1. a-GaZnO (Ga:Zn = 5:1), O atom (neighbours Ga at 1.84 Å (which has 4 O), Ga at 2.01 Å (4 O), Zn at 2.05 Å (5 O), Ga at 2.23 Å (5 O); 2.58 Å from the defect) at an O vacancy (charge +2; the missing O was bonded to 3 Ga; nearest metals Ga at 2.1 Å, Ga at 2.6 Å, Ga at 2.7 Å, Ga at 2.9 Å and Ga at 3.8 Å): r2SCAN (remark: not checked against measurements; a learned potential made the glass; includes a lasting rearrangement of the glass; without the cell's charged background, about 0.2 eV higher per unit of positive charge; with the core hole its sign may differ) ΔEB(O 1s, initial state) with respect to the pristine-film O average 0.36 eV, change in the atom's initial-state O 1s binding energy on introducing the defect 0.89 eV
2. In-Ga-Zn oxide (amorphous, 2:1:3 metal atomic ratio), O atom (bonded to 2 In and 2 Ga; 3.66 Å from the defect) at interstitial H (charge -1; as a hydroxyl; nearest metals Zn at 2.4 Å, Ga at 2.5 Å, Ga at 2.5 Å, Ga at 2.6 Å and Zn at 3.3 Å): r2SCAN (remark: not checked against measurements; a learned potential made the glass; metals trap two of the electrons, and in HSE06 such forms are almost never as stable as charge +1; includes a lasting rearrangement of the glass; without the cell's charged background, about 0.2 eV higher per unit of positive charge; with the core hole its sign may differ) ΔEB(O 1s, initial state) with respect to the pristine-film O average 0.71 eV, change in the atom's initial-state O 1s binding energy on introducing the defect 0.05 eV
3. a-InZnO (In:Zn = 1:3), O atom (bonded to 2 In and 1 Zn; 3.44 Å from the defect) at an O vacancy (charge 0; the missing O was bonded to 2 In and 1 Zn; nearest metals Zn at 1.2 Å, In at 1.9 Å, In at 2.1 Å, Zn at 3.2 Å and Zn at 3.4 Å): r2SCAN (remark: not checked against measurements; a learned potential made the glass; with the core hole its sign may differ) ΔEB(O 1s, initial state) with respect to the pristine-film O average -0.20 eV, change in the atom's initial-state O 1s binding energy on introducing the defect 0.08 eV
4. In-Ga-Zn oxide (amorphous, 2:3:1 metal atomic ratio), O atom (bonded to 1 In, 1 Ga and 2 Zn; 2.95 Å from the defect) at interstitial H (charge +1; as a hydroxyl; nearest metals Ga at 2.5 Å, Zn at 2.6 Å, Zn at 2.8 Å, In at 2.9 Å and In at 2.9 Å): r2SCAN (remark: not checked against measurements; a learned potential made the glass; without the cell's charged background, about 0.2 eV higher per unit of positive charge; with the core hole its sign may differ) ΔEB(O 1s, initial state) with respect to the pristine-film O average 0.17 eV, change in the atom's initial-state O 1s binding energy on introducing the defect 0.07 eV
5. non-crystalline InGaZnO₄, O atom (bonded to 1 In and 3 Zn; 2.71 Å from the defect) at an O vacancy with one H 2.2 Å away (charge -1; as H on metal; the missing O was bonded to 1 Ga and 2 Zn; the metals nearest to the vacant site are Zn at 1.6 Å, Ga at 1.7 Å, Zn at 1.7 Å, Zn at 2.7 Å and Zn at 3.3 Å): r2SCAN (remark: not checked against measurements; a learned potential made the glass; it may ionize in a larger cell; metals trap two of the electrons, and in HSE06 such forms are almost never as stable as charge +1; without the cell's charged background, about 0.2 eV higher per unit of positive charge; with the core hole its sign may differ) ΔEB(O 1s, initial state) with respect to the pristine-film O average 0.55 eV, change in the atom's initial-state O 1s binding energy on introducing the defect 0.22 eV
6. a-InZnO (In:Zn = 1:5), O atom (bonded to 1 In and 4 Zn; 3.61 Å from the defect) at an O vacancy (charge 0; the missing O was bonded to 2 In and 2 Zn; nearest metals In at 1.2 Å, Zn at 2.0 Å, In at 2.5 Å, Zn at 2.7 Å and Zn at 3.6 Å): r2SCAN (remark: not checked against measurements; a learned potential made the glass; with the core hole its sign may differ) ΔEB(O 1s, initial state) with respect to the pristine-film O average 0.00 eV, change in the atom's initial-state O 1s binding energy on introducing the defect -0.01 eV
7. a-GaZnO (Ga:Zn = 2:1), O atom (bonded to 3 Ga; 3.75 Å from the defect) at interstitial H (charge +1; as a hydroxyl; nearest metals Zn at 2.3 Å, Ga at 2.4 Å, Ga at 2.9 Å, Zn at 3.0 Å and Ga at 3.1 Å): r2SCAN (remark: not checked against measurements; a learned potential made the glass; includes a lasting rearrangement of the glass; without the cell's charged background, about 0.2 eV higher per unit of positive charge; with the core hole its sign may differ) ΔEB(O 1s, initial state) with respect to the pristine-film O average -0.05 eV, change in the atom's initial-state O 1s binding energy on introducing the defect 0.34 eV
8. amorphous In-Zn oxide (In:Zn = 5:1), O atom (bonded to 4 In; 2.86 Å from the defect) at an O vacancy (charge +2; the missing O was bonded to 2 In and 1 Zn; nearest metals Zn at 2.3 Å, In at 2.5 Å, In at 2.9 Å, Zn at 3.2 Å and In at 3.2 Å): r2SCAN (remark: not checked against measurements; a learned potential made the glass; without the cell's charged background, about 0.2 eV higher per unit of positive charge; with the core hole its sign may differ) ΔEB(O 1s, initial state) with respect to the pristine-film O average 0.32 eV, change in the atom's initial-state O 1s binding energy on introducing the defect 0.31 eV
9. non-crystalline Ga₂O₃, O atom (bonded to 3 Ga; 2.68 Å from the defect) at interstitial H (charge -1; as H on metal; nearest metals Ga at 1.6 Å, Ga at 2.0 Å, Ga at 2.7 Å, Ga at 2.9 Å and Ga at 2.9 Å): r2SCAN (remark: not checked against measurements; a learned potential made the glass; usually not the lowest form at this charge; without the cell's charged background, about 0.2 eV higher per unit of positive charge; with the core hole its sign may differ) ΔEB(O 1s, initial state) with respect to the pristine-film O average -0.66 eV, change in the atom's initial-state O 1s binding energy on introducing the defect -0.03 eV
10. amorphous Ga-Zn oxide (Ga:Zn = 1:5), O atom (bonded to 4 Zn; 2.90 Å from the defect) at an O vacancy holding two H (charge 0; as two H on metals; the missing O was bonded to 1 Ga and 3 Zn; nearest metals Ga at 1.8 Å, Zn at 2.0 Å, Zn at 2.7 Å, Zn at 2.8 Å and Zn at 3.1 Å): r2SCAN (remark: not checked against measurements; a learned potential made the glass; with the core hole its sign may differ) ΔEB(O 1s, initial state) with respect to the pristine-film O average -0.50 eV, change in the atom's initial-state O 1s binding energy on introducing the defect -0.14 eV
11. non-crystalline In₂O₃, O atom (bonded to 4 In; 3.50 Å from the defect) at an O vacancy with one H 3.8 Å away (charge -1; as H on metal; the missing O was bonded to 3 In; the metals nearest to the vacant site are In at 1.8 Å, In at 1.9 Å, In at 2.2 Å, In at 3.5 Å and In at 3.5 Å): r2SCAN (remark: not checked against measurements; a learned potential made the glass; it may ionize in a larger cell; metals trap two of the electrons, and in HSE06 such forms are almost never as stable as charge +1; without the cell's charged background, about 0.2 eV higher per unit of positive charge; with the core hole its sign may differ) ΔEB(O 1s, initial state) with respect to the pristine-film O average 0.22 eV, change in the atom's initial-state O 1s binding energy on introducing the defect 0.02 eV
12. a-InZnO (In:Zn = 1:2), O atom (bonded to 2 In and 2 Zn; 3.09 Å from the defect) at an O vacancy holding one H (charge -1; as H on metal; the missing O was bonded to 5 Zn; nearest metals Zn at 1.8 Å, Zn at 1.9 Å, Zn at 2.1 Å, Zn at 2.2 Å and Zn at 2.3 Å): r2SCAN (remark: not checked against measurements; a learned potential made the glass; it may ionize in a larger cell; metals trap two of the electrons, and in HSE06 such forms are almost never as stable as charge +1; without the cell's charged background, about 0.2 eV higher per unit of positive charge; with the core hole its sign may differ) ΔEB(O 1s, initial state) with respect to the pristine-film O average -0.41 eV, change in the atom's initial-state O 1s binding energy on introducing the defect -0.07 eV
13. In-Ga-Zn oxide (amorphous, 1:1:2 metal atomic ratio), O atom (bonded to 2 In and 2 Zn; 3.48 Å from the defect) at an O vacancy (charge 0; the missing O was bonded to 1 In, 1 Ga and 2 Zn; nearest metals Ga at 1.6 Å, In at 1.6 Å, Zn at 2.7 Å, Zn at 2.9 Å and Ga at 3.1 Å): r2SCAN (remark: not checked against measurements; a learned potential made the glass; with the core hole its sign may differ) ΔEB(O 1s, initial state) with respect to the pristine-film O average 0.10 eV, change in the atom's initial-state O 1s binding energy on introducing the defect 0.04 eV
14. a-InGaO (In:Ga = 3:1), O atom (bonded to 3 In; 2.87 Å from the defect) at interstitial H (charge +1; as a hydroxyl; nearest metals In at 2.6 Å, In at 2.6 Å, In at 2.6 Å, In at 2.8 Å and In at 3.2 Å): r2SCAN (remark: not checked against measurements; a learned potential made the glass; includes a lasting rearrangement of the glass; without the cell's charged background, about 0.2 eV higher per unit of positive charge; with the core hole its sign may differ) ΔEB(O 1s, initial state) with respect to the pristine-film O average -0.35 eV, change in the atom's initial-state O 1s binding energy on introducing the defect 0.10 eV
15. a-InGaO (In:Ga = 2:1), O atom (neighbours Ga at 1.86 Å (which has 4 O), In at 2.11 Å (5 O), In at 2.11 Å (6 O); 2.78 Å from the defect) at an O vacancy (charge +2; the missing O was bonded to 3 In and 1 Ga; nearest metals In at 2.4 Å, Ga at 2.5 Å, In at 2.5 Å, In at 2.6 Å and Ga at 3.3 Å): r2SCAN (remark: not checked against measurements; a learned potential made the glass; includes a lasting rearrangement of the glass; without the cell's charged background, about 0.2 eV higher per unit of positive charge; with the core hole its sign may differ) ΔEB(O 1s, initial state) with respect to the pristine-film O average 0.42 eV, change in the atom's initial-state O 1s binding energy on introducing the defect 0.57 eV
16. amorphous In-Ga-Zn oxide (In:Ga:Zn = 2:1:1), O atom (bonded to 2 In and 1 Zn; to 3 In and 1 Zn without the defect; 2.74 Å from the defect) at an O vacancy holding one H (charge -1; as H on metal; the missing O was bonded to 3 In and 1 Zn; nearest metals Zn at 1.7 Å, In at 1.9 Å, In at 2.0 Å, In at 2.4 Å and Ga at 3.7 Å): r2SCAN (remark: not checked against measurements; a learned potential made the glass; it may ionize in a larger cell; metals trap two of the electrons, and in HSE06 such forms are almost never as stable as charge +1; without the cell's charged background, about 0.2 eV higher per unit of positive charge; with the core hole its sign may differ) ΔEB(O 1s, initial state) with respect to the pristine-film O average -0.25 eV, change in the atom's initial-state O 1s binding energy on introducing the defect -0.18 eV